Within r²SCAN+rVV10, a surface W atom (bonded to 10 W, and to F and Mo of the adsorbate; level with the adsorbate-free surface's top heavy atom; one of 2 alike) beside the adsorbed product of the step MoF6 → MoF5* + F* on bare W(110) slab (θ = 0.88 nm⁻²) (remark: the product may have lower forms) is found to have a length of the shortest tungsten–tungsten bond of 2.69 Å, a d_max(W–W) of 3.38 Å, a bond length between surface W and adsorbate F of 2.12 Å and a bond length between surface W and adsorbate Mo of 2.66 Å.